| formula | space group | method | result |
|---|---|---|---|
| CaCu5In | R-3m | r2SCAN | stiffness matrix element C11 142 GPa; stiffness matrix element C12 80.5 GPa; stiffness matrix element C13 65.1 GPa; stiffness matrix element C33 175 GPa; stiffness matrix element C44 34.8 GPa; stiffness matrix element C14 -2.7 GPa |
| CuSO4·3H2O | Cc | r2SCAN | stiffness matrix element C11 58.5 GPa; stiffness matrix element C12 30.4 GPa; stiffness matrix element C13 37.4 GPa; stiffness matrix element C22 61.2 GPa; stiffness matrix element C23 26.5 GPa; stiffness matrix element C33 118 GPa |
| C11H11N3O2S | P-1 | r²SCAN+rVV10 | stiffness matrix element C44 3.5 GPa; stiffness matrix element C55 7.5 GPa; stiffness matrix element C66 6.9 GPa; stiffness matrix element C14 1.5 GPa; stiffness matrix element C15 -3.0 GPa; stiffness matrix element C16 -4.1 GPa |
| NdAuIn | P-62m | r2SCAN | stiffness matrix element C11 130 GPa; stiffness matrix element C12 43.5 GPa; stiffness matrix element C13 82.5 GPa; stiffness matrix element C33 96.7 GPa; stiffness matrix element C44 50.4 GPa |